First-principles data

| crystal | space group | method | result |
|---|---|---|---|
| tetragonal K₂CsAsO₄ | I4̄2m | DFT-HSE06 | E_f -1.72 eV atom⁻¹ |
| FePd(CN)2 | R-3m | DFT-r2SCAN | density ρ 5.09 g/cc; cohesive energy per atom 5.29 eV atom⁻¹; density of states at the Fermi energy 0.328 per eV per atom |
| orthorhombic Ni₃Na₂Se₄ | Immm | DFT-r2SCAN | net spin moment 0.00 μB per atom |
| rhombohedral Ca₂SrH₄Te | R3m | DFT-r2SCAN | density ρ 3.18 g/cc; cohesive energy per atom 3.09 eV atom⁻¹ |
| orthorhombic CrCoO₄ | Cmmm | r2SCAN+U | maximum on-site magnetic moment 1.70 Bohr magnetons; spontaneous magnetization 0.22 T; magnitude of the spin polarization at the Fermi level 100 %; lowest energy among non-FM spin configurations, referenced to FM 95 meV per magnetic atom |
| MgSn2F6 | Pnnm | DFT-r2SCAN | E_f -2.86 eV atom⁻¹ |
| Ba2CdAs2 | Ibam | DFT-HSE06 | calculated smallest valence-to-conduction band separation at the same k-point 1.44 eV |
| tetragonal HfCdCu₂Te₄ | P4̄2m | DFT-r2SCAN | ε∞ (r2SCAN) 7.42 |
| tetragonal InBa₃TlO₅Cl₂ | I4mm | DFT-HSE06 | calculated E_gap 0.75 eV |
| hexagonal NiCsSb₃ | P6₃/mmc | r2SCAN+rVV10 | density ρ 5.74 g/cc; formation energy ΔEcp relative to the most competing phases 187 meV/atom; cohesive energy per atom 3.01 eV atom⁻¹; density of states at the Fermi energy 0.88 per eV per atom |
| tetragonal Pt₂CsP | P4/nmm | DFT-r2SCAN | E_f -0.51 eV atom⁻¹ |
| orthorhombic FeKRb₂F₅ | Pmm2 | DFT-HSE06 | calculated smallest valence-to-conduction band separation at the same k-point 3.31 eV; density ρ 3.58 g/cc |